Calculated properties

ordered In0.25Ga0.75N (Cm, monoclinic) / HSE06 hybrid DFT (remark: doubtful: it includes the strain energy of another functional's geometry) / ΔH_mix relative to InN (P63mc) and GaN (P63mc) 54.75 meV per atom